Simulation summary

Q: What does r2SCAN+rVV10 give for neutral antisite tellurium on the palladium sublattice in TiPdTe$_{4}$ in P$\bar{3}$m1 (24-atom cell, from the pure elements)?
A: The formation energy E$_{f}$ is 1.93 eV.

Task: estimate the MACE-MPA-0 (machine-learned potential) result for a neutral C interstitial in Rh4Zn2SnSi in P4/mmm (32-atom cell, from the pure elements).
Answer: formation energy E$_{f}$ 2.65 eV

Task: estimate the DFT (PBEsol) result for a neutral Au vacancy in AgAuAl2O4 in P-6m2 (32-atom cell, from the pure elements).
Answer: formation energy E$_{f}$ 0.29 eV

Q: What does vdW-DF-cx give for a neutral vacancy on the aluminum sublattice in LaYAl$_{2}$O$_{6}$ in Imm2 (40-atom cell, from the pure elements) (remark: doubtful: it includes the strain energy of another functional's geometry)?
A: The formation energy E$_{f}$ is 12.40 eV.

Task: estimate the MACE-MPA-0 (machine-learned potential) result for a neutral vacancy on the indium sublattice in Ca$_{3}$InO in Pm$\bar{3}$m (35-atom cell, from the pure elements).
Answer: formation energy E$_{f}$ 1.87 eV

Q: What does PET-OMat-S (machine-learned potential) give for neutral antisite iridium on the nickel sublattice in CaIrNi in C2/m (36-atom cell, from the pure elements)?
A: The formation energy E$_{f}$ is -0.28 eV.

Task: estimate the DFT-LDA result for a neutral Ag vacancy in RbLiAg2Br4 in I222 (32-atom cell, from the pure elements) (remark: doubtful: it includes the strain energy of another functional's geometry).
Answer: formation energy E$_{f}$ 0.62 eV

Task: estimate the r2SCAN+rVV10 result for neutral antisite nickel on the iron sublattice (site 2 of 3) in Fe$_{7}$Ni in I4/mmm (32-atom cell, Fe-rich).
Answer: formation energy E$_{f}$ 0.35 eV

Task: estimate the DFT (PBEsol) result for neutral antisite bismuth on the chromium sublattice in BiCrF$_{6}$ in R$\bar{3}$ (32-atom cell, from the pure elements).
Answer: formation energy E$_{f}$ 1.42 eV

Q: What does PET-OMat-S+D3(BJ) (machine-learned potential) give for a neutral I-on-Cl antisite in NbCl2I2 in Immm (40-atom cell, from the pure elements)?
A: The formation energy E$_{f}$ is 1.14 eV.

Q: What does PET-OMat-S (machine-learned potential) give for a neutral vacancy on the germanium sublattice (site 1 of 5) in ordered Sn$_{0.375}$Ge$_{0.625}$Se$_{0.625}$Te$_{0.375}$ in Pm (32-atom cell, from the pure elements) (remark: doubtful: it includes the strain energy of another functional's geometry)?
A: The formation energy E$_{f}$ is 0.58 eV.

Q: What does r2SCAN meta-GGA give for a neutral Sr vacancy in SrLa2P in Cm (36-atom cell, from the pure elements)?
A: The formation energy E$_{f}$ is 1.07 eV.

Task: estimate the vdW-DF2 result for a neutral interstitial carbon atom in Cu$_{7}$BiO$_{12}$ in Im$\bar{3}$ (40-atom cell, from the pure elements) (remark: doubtful: it includes the strain energy of another functional's geometry).
Answer: formation energy E$_{f}$ 1.40 eV

Task: estimate the N12 result for a neutral vacancy on the cobalt sublattice (next to 8 Co and 4 Ni) in Co$_{5}$Ni$_{4}$ in I4/mmm (27-atom cell, Co-rich) (remark: doubtful: it includes the strain energy of another functional's geometry).
Answer: formation energy E$_{f}$ 1.90 eV

Q: What does optB88-vdW give for a neutral vacancy on the platinum sublattice (next to 4 Ge) in NbPtGe in P2$_{1}$/m (36-atom cell, from the pure elements) (remark: doubtful: it includes the strain energy of another functional's geometry)?
A: The formation energy E$_{f}$ is 0.40 eV.

Q: What does r2SCAN meta-GGA give for a neutral vacancy on the rhodium sublattice (5-fold site) in Ca$_{2}$Rh$_{3}$AlSi$_{4}$ in P$\bar{4}$m2 (30-atom cell, from the pure elements)?
A: The formation energy E$_{f}$ is 2.26 eV.